First-principles data

Σ = 19 (331) grain boundary in Rh with S inserted into cavity 1 by PET-MAD (a learned potential) -> segregation energy normalized by the number of defects -1.56 eV, grain boundary energy per unit area -0.38 J/m^2, excess volume ΔV/A 0.740 Å
Σ = 11 (113) grain boundary in rhodium modeled in a 2-fold cell with an interstitial nitrogen impurity at site 1 by HSE06 (on a learned potential's structure, mesh ang: 24) -> segregation energy normalized by the number of defects -0.28 eV